Formula, Case, Functional, Remark, Result
"SiO2(101) (α-cristobalite, 4.9 single silanols/nm²)", "reaction O-Al(OiPr)2* + H2O → O-Al(OH)(OiPr)* + iPrOH (co-reactant's ligand exchange; following O-H* + Al(OiPr)3 → O-Al(OiPr)2* + iPrOH; the grafted Al is bonded to one O and one OH of the surface), 1.63 nm² supercell", r²SCAN+rVV10, -, ZPE correction to the activation energy relative to the adsorbed state -0.10 eV; ZPE contribution to the barrier height measured from the separated reactants -0.02 eV; ZPE correction to E_ads (before reaction) 0.08 eV; ΔZPVE from isolated reactants to isolated products 0.07 eV
a-Si3N4 surface model with 4.3 NH2 sites and 4.3 NH sites per nm², "etch step (*N)Si(OH)3 + H2O(g) + H2O(g) → *NH + H2O(g) + Si(OH)4(g) (H2O breaking the last Si-N back bond, with a second H2O as the proton's relay; once the site has reacted with 2 H2O), reacting Si initially has nearest neighbors O at 1.63, 1.64 and 1.64 Å and N at 1.71 Å and loses its bond to the one at 1.71 Å, 1.16 nm² cell", r²SCAN+rVV10, "one patch of a glass that a learned potential made; one site of one small amorphous model; the surface is metastable, as it has a lower form", zero-point energy correction to the barrier relative to the adsorbed reactant -0.09 eV; zero-point vibrational energy (ZPVE) contribution to the transition state energy relative to isolated reactants 0.13 eV; ZPE correction to the coadsorption energy of both molecules before reaction 0.22 eV